DFT results

- Ba₂ZnSb₂ in Ibam, orthorhombic: DFT-PBEsol longest Zn–neighbour distance in the first coordination sphere 2.756 Å
- CdZnW2O8 in P2, +3% biaxial strain in the (010) plane: DFT-PBEsol longest Zn–neighbour distance in the first coordination sphere 2.235 Å, perpendicular strain ε_⊥ along the (010) normal -3.343 %
- MgZnO₂ in Cm, monoclinic, under 6 GPa: DFT-PBEsol longest Zn–neighbour distance in the first coordination sphere 1.968 Å, ΔV/V -4.141 %
- Zn3P2O8 in C2/c, +0.8% uniaxial strain along [010]: DFT-PBE longest Zn–neighbour distance in the first coordination sphere 2.034 Å, average transverse strain -0.334 %
- CdZnGa4O8 in C2/m, +1% biaxial strain in the (001) plane: DFT-PBE longest Zn–neighbour distance in the first coordination sphere 2.199 Å, perpendicular strain ε_⊥ along the (001) normal -0.780 %
- SrPtZn in Ima2, orthorhombic, +1.6% (001) biaxial strain: DFT-PBE longest Zn–neighbour distance in the first coordination sphere 2.842 Å, perpendicular strain ε_⊥ along the (001) normal -1.330 %
- Zn6CN2Te in Pmn21, +2.4% biaxial strain in the (100) plane: DFT-PBE longest Zn–neighbour distance in the first coordination sphere 2.061 Å, perpendicular strain ε_⊥ along the (100) normal -1.815 %
- MnZnTe₂ in Cm, monoclinic, +0.75% (010) biaxial strain: DFT-PBE longest Zn–neighbour distance in the first coordination sphere 2.693 Å, perpendicular strain ε_⊥ along the (010) normal -0.624 %